Simulation summary

Within transition-state theory on ωB97M-V//r2SCAN+rVV10, the reaction O-[C4H12NSi]* + Ru(EtCp)(dmpd) → O-Ru(EtCp)* + [C4H12NSi]dmpd (Ru(EtCp)(dmpd) = (2,4-dimethylpentadienyl)(ethylcyclopentadienyl)ruthenium) at a full inhibitor layer of bis(dimethylamino)dimethylsilane (bound by SiMe2(NMe2)2 + H* → SiC4H12N* + C2H7N; 2.1 per nm²) on amorphous SiO2 surface with an OH density of 4.1 nm⁻² (at a gas pressure of 10 Pa, in a 1.45 nm² simulation cell) (remark: not checked against measurements; from a constrained structure, not a true saddle; one patch of a glass that a learned potential made; the slab has a lower form; with estimated vibrations) is found to have a log10 of the rate constant of the reaction from the adsorbed state in s⁻¹ (250 °C) of -24.0. Within transition-state theory on HSE06-D3(BJ)//r2SCAN+rVV10, the reaction [C6H5S]* + HfCl4 → Cl* + [C6H5S]HfCl3 at a full inhibitor layer of benzenethiol (bound by PhSH + NH2* → C6H5S* + NH3; 3.4 per nm²) on a-Si3N4 with 4.3 NH2/nm² and 4.3 NH/nm² (at a gas pressure of 10 Pa, in a 1.16 nm² simulation cell) (remark: not checked against measurements; its edge-sharing tetrahedra may be unusually reactive; one patch of a glass that a learned potential made; the slab has a lower form; with estimated vibrations) is found to have a log10 of the rate constant of the reaction from the adsorbed state in s⁻¹ (250 °C) of -9.5.